Computed values

LDA run on Li2Ag2SeTe [P4mm] (remark: doubtful: the gap is so narrow that the bands may be inverted) finished: hole mass (harmonic mean over directions) = 0.116 m_e
r2SCAN run on hexagonal close-packed Ru, biaxial ε_∥ = +1.5%, (0001) plane finished: lattice constant a = 2.746 Å, lattice constant c = 4.235 Å, density = 12.14 g/cm³, mean distance to the nearest neighbour = 2.645 Å, shortest distance from Ru to its first shell of neighbours = 2.645 Å, longest distance from Ru to its first shell of neighbours = 2.746 Å [experiment: unstrained Ru (hcp, P63/mmc): a = 2.704, c = 4.282 Å (298 K), density = 12.36 g/cm³ (293 K, X-ray diffraction)]
PBEsol run on AlIn2GaO6 [R3] (remark: doubtful: it includes the strain energy of another functional's geometry) finished: formation energy = -2.07 eV per atom
RPBE run on HfSiO4 [I-4m2], +1.5% biaxial strain in the (001) plane finished: energy relative to the unstrained cell = 4.339 meV/atom, mean in-plane stress, positive in tension = 3.834 GPa
r2SCAN run on elpasolite-type Cs2AgInF6, uniaxially strained by -1.5% along [001] finished: mean electron effective mass = 0.45 electron masses
PBEsol run on ordered W0.75Mo0.25Si2 [C2/m], uniaxially strained by -2.25% along [100] finished: longest distance from W to its first shell of neighbours = 2.616 Å, mean transverse strain = 0.429 %
PBE run on In3BN4 [Cmc2_1] finished: computed band gap = 0.22 eV
PBE run on Ta2Ir3Cu3 [P-4m2], at 15 GPa finished: density of states within about 0.2 eV of the Fermi level = 0.698 states/eV per atom
PBEsol run on Ta6NbC7 [R-3m], biaxial ε_∥ = +1%, (0001) plane finished: density of states within about 0.4 eV of the Fermi level = 0.318 states/eV per atom, energy relative to the unstrained cell = 4.319 meV/atom, mean in-plane stress, positive in tension = 6.278 GPa
MACE-MPA-0 (machine-learned potential) run on NbCo [Pm-3m] finished: volume = 14.6 Å³ per atom
PET-MAD-S 1.6+D3(BJ) (machine-learned potential) run on TiSnS4 [P-3m1], biaxial ε_∥ = +2.4%, (0001) plane finished: volume = 21.8 Å³ per atom
SevenNet-l3i5 (machine-learned potential) run on ordered In0.375Ga0.625Se, 2D sheet, -2% in-plane biaxial strain finished: energy relative to the unstrained cell = 6.564 meV/atom, mean in-plane stress, positive in tension = -1.643 N/m